Computed values

(110)-oriented tetragonal ScAg4 surface (#87), film 13.8 angstroms in thickness; PBEsol; specific surface energy 1.48 J/m²
(11-20)-oriented rhombohedral MgTiN2 surface (#166), film 7.5 angstroms in thickness; HISS (remark: doubtful: it includes the strain energy of another functional's geometry); specific surface energy 2.93 J/m²
(10-10)-oriented rhombohedral CaTaN2 surface (#166), film 9.1 angstroms in thickness; r2SCAN; specific surface energy 2.24 J/m²
Sc5Co2 (C2/c), (001) surface, 6.3 Å film; PET-OMat-S (machine-learned potential); specific surface energy 1.26 J/m²
TiSn2 (Fddd), (010) surface, 4.8 Å film; r2SCAN; specific surface energy 0.87 J/m²
Ca2YAg (P4mm), (110) surface, 12.9 Å film; r2SCAN; specific surface energy 0.67 J/m²
(110)-oriented cubic Mn2IrAl surface (#216), film 4.1 angstroms in thickness; MACE-MPA-0 (machine-learned potential); specific surface energy 1.75 J/m²
(100)-oriented tetragonal ordered In0.2Ga0.8As0.4Sb0.6 surface (#119), film 4.3 angstroms in thickness; TM (remark: doubtful: it includes the strain energy of another functional's geometry); specific surface energy 0.49 J/m²
argutite (germanium oxide), (100) facet, film 11.1 angstroms in thickness; rigid-ion Morse (force field); specific surface energy 2.10 J/m²
(11-20)-oriented hexagonal KLiS surface (#194), film 6.2 angstroms in thickness; BEEF-vdW; specific surface energy 0.53 J/m²
(11-20)-oriented rhombohedral dirubidium oxide surface (#166), film 8.3 angstroms in thickness; PBEsol; specific surface energy 0.26 J/m²
LaSc2Al2 (P4/mbm), (100) surface, 4.3 Å film; r2SCAN+D3(BJ)-ATM+SOC (remark: doubtful: it includes the strain energy of another functional's geometry); specific surface energy 1.50 J/m²
(001)-oriented cubic uranium monoantimonide surface (#225), film 12.2 angstroms in thickness; PBEsol+SOC; specific surface energy 0.81 J/m²
(110)-oriented tetragonal LaYAu4 surface (#123), film 10.6 angstroms in thickness; r2SCAN; specific surface energy 0.79 J/m²
(11-20)-oriented rhombohedral CsPtF6 surface (#166), film 8.0 angstroms in thickness; r2SCAN; specific surface energy 0.10 J/m²
CaMnAsH (P4/nmm), (100) surface, 7.6 Å film; r2SCAN (remark: doubtful); specific surface energy 0.92 J/m²
(101)-oriented tetragonal CuInSn surface (#131), film 10.9 angstroms in thickness; r2SCAN; specific surface energy 0.63 J/m²
(100)-oriented MoSi2-type Au2Al surface, film 10.0 angstroms in thickness; LDA (remark: doubtful: it includes the strain energy of another functional's geometry); specific surface energy 1.51 J/m²
(100)-oriented orthorhombic ordered In0.8Ga0.2P0.8As0.2 surface (#44), film 6.2 angstroms in thickness; HSE06; specific surface energy 0.71 J/m²
NaC (Immm), (010) surface, 16.2 Å film; LDA (remark: doubtful: it includes the strain energy of another functional's geometry); specific surface energy 0.62 J/m²
(110)-oriented tetragonal Sr2MgAu surface (#123), film 10.8 angstroms in thickness; r2SCAN; specific surface energy 0.51 J/m²
(101)-oriented tetragonal Sc5Pt4Zn surface (#123), film 13.0 angstroms in thickness; mBEEF (remark: doubtful: it includes the strain energy of another functional's geometry); specific surface energy 1.87 J/m²
(100)-oriented monoclinic Pt2NiCu3 surface (#12), film 11.7 angstroms in thickness; r2SCAN+rVV10; specific surface energy 2.44 J/m²
La2NiS (Cmcm), (001) surface, 6.2 Å film; HISS (remark: doubtful: it includes the strain energy of another functional's geometry); specific surface energy 1.01 J/m²
(001)-oriented orthorhombic NiTi2O5 surface (#63), film 14.8 angstroms in thickness; rigid-ion Morse (force field); specific surface energy 1.44 J/m²
(110)-oriented orthorhombic CoPd3Ni3 surface (#44), film 10.6 angstroms in thickness; EAM (force field); specific surface energy 1.56 J/m²
Pb5Se4Te (I4/mmm), (001) surface, 15.4 Å film; PET-OMat-S (machine-learned potential); specific surface energy 0.17 J/m²
(100)-oriented tetragonal Ir4Al surface (#87), film 9.0 angstroms in thickness; optPBE-vdW; specific surface energy 2.99 J/m²
(010)-oriented orthorhombic dinickel silicide surface (#59), film 5.6 angstroms in thickness; HSEsol (remark: doubtful: it includes the strain energy of another functional's geometry); specific surface energy 2.30 J/m²
BeAg2SnSe4 (I-4), (100) surface, 5.9 Å film; r2SCAN; specific surface energy 0.58 J/m²
(110)-oriented CuAu-type LiBi surface, film 7.1 angstroms in thickness; PET-MAD-S 1.6 (machine-learned potential); specific surface energy 0.45 J/m²
Ca2NiC2 (P-3m1), (010) surface, 4.4 Å film; PET-OMat-S (machine-learned potential) (remark: doubtful); specific surface energy 0.38 J/m²